Computed values

formula; case; functional; remark; result
pre-reactive complex for gas-phase ligand exchange between TaH2Cl3 and BH3 to form TaH3Cl2 and BH2Cl; total electron spin 0; ωB97X-D3(BJ); -; "entropy at 298 K and 1 bar relative to the separated reactants -158.5 J/(mol K); Ta-B distance (additional bond between the two reactants) 2.22 Å; Ta-B Mayer bond order (additional bond between the two reactants) 0.65; Ta-H distance (additional bond between the two reactants) 2.08 Å; Ta-H Mayer bond order (additional bond between the two reactants) 0.28; H-B distance (additional bond between the two reactants) 1.27 Å"
product complex of the gas-phase abstraction Mo((CH3)3CN)2Cl2 + H → Mo((CH3)3CN)2Cl + HCl; S = 1/2; ωB97X-D3(BJ); -; "entropy at 298 K and 1 bar relative to the separated reactants -78.1 J/(mol K); total Hirshfeld charge on the first reactant's atoms -0.13 e; net spin population on the first reactant's atoms 0.99"
the product complex of the gas-phase protolysis Sc(N(CH3)2)3 + CH3OH → Sc(N(CH3)2)2(CH3O) + HN(CH3)2; singlet; ωB97X-D3(BJ); -; "entropy at 298 K and 1 bar relative to the separated reactants -144.8 J/(mol K); total Hirshfeld charge on the first reactant's atoms 0.16 e"
reactant complex of the gas-phase abstraction TiCpCl3 + SiCl3 → TiCpCl2 + SiCl4; S = 1/2; ωB97X-D3(BJ); -; "entropy at 298 K and 1 bar relative to the separated reactants -178.6 J/(mol K); total Hirshfeld charge on the first reactant's atoms 0.07 e; net spin population on the first reactant's atoms 0.09"
reactant complex of the gas-phase ligand exchange Ni(Me-amd)2 + AlH3 → NiH(Me-amd) + AlH2(Me-amd); "singlet; Me-amd: N,N'-dimethylacetamidinate"; ωB97X-D3(BJ); spin-contaminated; "entropy at 298 K and 1 bar relative to the separated reactants -156.2 J/(mol K); total Hirshfeld charge on the first reactant's atoms 0.33 e"
reactant complex of the gas-phase abstraction Ir(cod)Cp + CH3 → Ir(cyclo[CH2CH2CHCHCH2CHCHCH])Cp + CH4; "doublet; cod: 1,5-cyclooctadiene"; ωB97X-D3(BJ); -; "entropy at 298 K and 1 bar relative to the separated reactants -98.1 J/(mol K); total Hirshfeld charge on the first reactant's atoms 0.00 e; net spin population on the first reactant's atoms 0.02"
initial complex formed by ReCl5 and Si2H6 en route to Re(SiH3)Cl4 and SiH3Cl via gas-phase silylation; triplet electronic state; ωB97X-D3(BJ) (ωB97X-V for some structures); -; entropy at 298 K and 1 bar relative to the separated reactants -141.2 J/(mol K)
pre-reactive complex for gas-phase ligand exchange between Nb(CH3)3Cl2 and Zn(C2H5)2 to form Nb(C2H5)(CH3)2Cl2 and Zn(C2H5)(CH3); total electron spin 0; ωB97X-D3(BJ); -; "entropy at 298 K and 1 bar relative to the separated reactants -172.2 J/(mol K); total Hirshfeld charge on the first reactant's atoms 0.08 e"
reactant complex of the gas-phase reaction Mo(cyclo[CH2CHCHCHCHCHCH])(CO)2 + Si(OH)3(Si(OH)3) → Mo(cyclo[CH2CHCHCHCHCHCH])(Si(OH)3)2(CO)2; "singlet; second reactant: a molecular model of an oxygen vacancy, which is an Si-Si bond; surface modeled: silica"; ωB97X-D3(BJ); -; "entropy at 298 K and 1 bar relative to the separated reactants -201.3 J/(mol K); Mo-O distance (additional bond between the two reactants) 2.26 Å; Mo-O Mayer bond order (additional bond between the two reactants) 0.23; total Hirshfeld charge on the first reactant's atoms -0.03 e"
protonolysis intermediate (PtF6 + CH3SH → Pt(CH3S)F5 + HF, gas phase); triplet, whose only reacting bonds are the old Pt-F and the new H-F; ωB97X-D3(BJ); -; "entropy at 298 K and 1 bar relative to the separated reactants -121.3 J/(mol K); F-S distance (shorter additional bond between the two reactants) 2.33 Å; F-S Mayer bond order (shorter additional bond between the two reactants) 0.22; F-S distance (longer additional bond between the two reactants) 2.39 Å; F-S Mayer bond order (longer additional bond between the two reactants) 0.18; F-H distance (additional bond between the two reactants) 1.53 Å"
reactant complex of the gas-phase abstraction Rh(EtCp)(CO)2 + CH3 → Rh(cyclo[C(CHCH3)CHCHCHCH])(CO)2 + CH4; S = 1/2; ωB97X-D3(BJ); -; "entropy at 298 K and 1 bar relative to the separated reactants -103.0 J/(mol K); total Hirshfeld charge on the first reactant's atoms 0.01 e; net spin population on the first reactant's atoms 0.02"
reactant complex of the gas-phase addition Nb((CH3)3CN)(N(CH3)2)3 + CH3OH → Nb((CH3)3CNH)(N(CH3)2)3(CH3O); total electron spin 0; ωB97X-D3(BJ); -; "entropy at 298 K and 1 bar relative to the separated reactants -143.8 J/(mol K); total Hirshfeld charge on the first reactant's atoms 0.06 e"
reactant complex of the gas-phase protolysis Ti(N(CH3)2)4 + CH3CH(CH3)OH → Ti(CH3CH(CH3)O)(N(CH3)2)3 + HN(CH3)2; total electron spin 0; ωB97X-D3(BJ); -; "entropy at 298 K and 1 bar relative to the separated reactants -178.4 J/(mol K); total Hirshfeld charge on the first reactant's atoms 0.05 e"
reactant complex of the gas-phase oxidative addition Rh(C2H4)(acac) + H2S → RhH(C2H4)(acac)(SH); "singlet; acac: acetylacetonate"; ωB97X-D3(BJ); -; "entropy at 298 K and 1 bar relative to the separated reactants -150.7 J/(mol K); total Hirshfeld charge on the first reactant's atoms -0.19 e"
reactant complex of the gas-phase reaction MoH2Cp2 + Si(CH3)(OSiH3)3 → MoH2(CH3)Cp + Si(OSiH3)3(cyclo[CHCHCHCHCH]); "singlet; second reactant: a molecular model of a methyl; surface modeled: a low-k organosilicate"; ωB97X-D3(BJ); -; "entropy at 298 K and 1 bar relative to the separated reactants -178.1 J/(mol K); total Hirshfeld charge on the first reactant's atoms 0.07 e"
pre-reactive complex for gas-phase ligand exchange between SnCl2 and Ga(CH3)3 to form Sn(CH3)Cl and Ga(CH3)2Cl; total electron spin 0; ωB97X-D3(BJ); -; "entropy at 298 K and 1 bar relative to the separated reactants -155.0 J/(mol K); Sn-Ga distance (additional bond between the two reactants) 2.86 Å; Sn-Ga Mayer bond order (additional bond between the two reactants) 0.25; total Hirshfeld charge on the first reactant's atoms -0.05 e"
the reactant complex of the gas-phase ligand exchange CuI + AlH(CH3)2 → CuH + Al(CH3)2I; singlet; ωB97X-D3(BJ); -; "entropy at 298 K and 1 bar relative to the separated reactants -154.5 J/(mol K); Cu-Al distance (additional bond between the two reactants) 2.37 Å; Cu-Al Mayer bond order (additional bond between the two reactants) 0.31; Cu-C distance (additional bond between the two reactants) 2.01 Å; Cu-C Mayer bond order (additional bond between the two reactants) 0.64; total Hirshfeld charge on the first reactant's atoms 0.18 e"
pre-reaction complex of the gas-phase protolysis W(OH)3Br2 + H2O → W(OH)4Br + HBr; S = 1/2; ωB97X-D3(BJ); -; "entropy at 298 K and 1 bar relative to the separated reactants -138.0 J/(mol K); total Hirshfeld charge on the first reactant's atoms -0.20 e; net spin population on the first reactant's atoms 0.98"
the reactant complex of the gas-phase protolysis Ti(CH3)Cl3 + HCOOH → Ti(HCOO)Cl3 + CH4; singlet; ωB97X-D3(BJ); -; "entropy at 298 K and 1 bar relative to the separated reactants -155.5 J/(mol K); Cl-H distance (additional bond between the two reactants) 2.06 Å; Cl-H Mayer bond order (additional bond between the two reactants) 0.16; total Hirshfeld charge on the first reactant's atoms -0.17 e"
pre-reaction complex of the gas-phase protolysis GeCl3OH + H2O → GeCl2(OH)2 + HCl; total electron spin 0; ωB97X-D3(BJ); -; "entropy at 298 K and 1 bar relative to the separated reactants -131.6 J/(mol K); total Hirshfeld charge on the first reactant's atoms -0.09 e"
product complex of the gas-phase ligand exchange Pt(CH3)2(cod) + Al(N(CH3)2)3 → Pt(N(CH3)2)(CH3)(cod) + Al(N(CH3)2)2(CH3); "singlet; cod: 1,5-cyclooctadiene"; ωB97X-D3(BJ); -; "entropy at 298 K and 1 bar relative to the separated reactants -220.8 J/(mol K); total Hirshfeld charge on the first reactant's atoms 0.19 e"
Hf(CH3)2F2···Al(CH3)2F product complex formed by gas-phase ligand exchange between Hf(CH3)F3 and Al(CH3)3; total electron spin 0; ωB97X-D3(BJ); -; "entropy at 298 K and 1 bar relative to the separated reactants -156.3 J/(mol K); F-Al distance (additional bond between the two reactants) 1.83 Å; F-Al Mayer bond order (additional bond between the two reactants) 0.57; total Hirshfeld charge on the first reactant's atoms 0.00 e"
pre-reaction complex of the gas-phase protolysis Mo(OH)2Cl2 + H2O → Mo(OH)3Cl + HCl; triplet electronic state; ωB97X-D3(BJ); -; "entropy at 298 K and 1 bar relative to the separated reactants -145.4 J/(mol K); total Hirshfeld charge on the first reactant's atoms -0.21 e; net spin population on the first reactant's atoms 1.96"
reactant complex of the gas-phase reaction Hf(CH3)2Cp2 + HOSiH2OSiH2OH → Hf(OSiH2OSiH2OH)(CH3)Cp2 + CH4; "singlet; path: direct proton transfer from the second OH; second reactant: a molecular model of a pair of neighbouring silanols; surface modeled: silica"; ωB97X-D3(BJ); -; "entropy at 298 K and 1 bar relative to the separated reactants -179.4 J/(mol K); total Hirshfeld charge on the first reactant's atoms 0.07 e"